Computed values

| crystal | system | theory | remark | energy of segregation from the same kind of site in bulk MoSi2 to the most stable site (negative if bound) [eV] |
|---|---|---|---|---|
| MoSi2 (C11b structure) with Mo replaced by Ni at the (112)[1-10] STGB | 1.22 solute atoms/nm² | PBEsol | not checked against measurements | -0.62 |